PBE (216 sites) and PyCCE run on NV⁻ in 3C-SiC at (+2, +2, +2)% strain, 2.7% ¹³C and 2% ²⁹Si finished: nuclear memories per centre = 0.591, FID time T2* = 0.899 µs, Hahn-echo T2 = 1.45 ms
r2SCAN hyperfine tensors run on NV⁻ defect with one side germanium atom in cubic SiC strained by (−2, −2, 0)% and containing 2.24% carbon-13 and 2% silicon-29 finished: nuclear memories per centre = 0.534